Calculated properties

| Crystal | Space group | Case | Functional | Result |
|---|---|---|---|---|
| matlockite (ClFPb) | - | - | AM05 | electron effective mass m* 0.43 m0 |
| Be2GeO6Ti | R3 | - | PBE | ΔHf -2.3 eV/atom |
| cubic ruthenium(VIII) oxide | - | at 1 GPa | HSE06@PBE | theoretical energy band gap 3.6 eV |
| HfO6PbSr2 | Amm2 | fixed Sr2HfTiO6 cell | PBEsol | average nearest-neighbor distance 2.124 Å; average of the 4 shortest interatomic distances from the Pb site 2.015 Å |